## an N dangling bond (backed by two Si and one Ga) with Se in place of the N near the interface of Si3N4 on the polar faces of Al0.25Ga0.75N, 1.3 Å into the amorphous Si3N4 from interface 1, the metal face, (0001), of Al0.25Ga0.75N against Si3N4
HSE results
remark: one site in one model
net magnetic moment (spin only) in charge state +1: 1 Bohr magnetons
d(Se–Si), shortest bond of the Se atom, q = +1: 2.253 Å
atomic charge of Se in the intrinsic atomic orbital basis, charge state +1: 0.01 e
max. Hirshfeld spin per atom (Se, q = +1): 0.46 Bohr magnetons

## clean Cu(100), C atom (bonded to 3 H and N; one of 2 alike) of intact adsorbed SiMe3(NMe2), coverage 0.99 × 10¹⁴ cm⁻²
PBEsol ΔSCF on r²SCAN+rVV10 geometries results
remark: not checked against measurements
core-level C 1s binding-energy shift (relative to C bonded to 3 H and N in gaseous SiMe3(NMe2), after adding the adsorbate-free surface's work function): -0.86 eV